Simulation summary

- trigonal Zr12ON3 (#149): r2SCAN theoretical band gap 0.0 eV
- trigonal Y3AuZn2 (#164), (11-20) facet, 5.0 Å film: HSE06 theoretical band gap 0.0 eV
- orthorhombic Zr2AlSi2 (#71), (100) facet, 7.7 Å film: HSE06 theoretical band gap 0.0 eV
- tetragonal LuMn2Ge2 (#139): PBEsol theoretical band gap 0.0 eV
- monoclinic AcHO2 (#11), (010) facet, 12.2 Å film: HSE06 theoretical band gap 3.7 eV
- tetragonal Ta3Mo3C4 (#99), (110) facet, 4.4 Å film: r2SCAN+SOC theoretical band gap 0.0 eV
- Sb2Se2S, 2D slab: HSE06@PBE theoretical band gap 1.4 eV
- ZrTi2SiO8 (Cmmm): HISS theoretical band gap 4.3 eV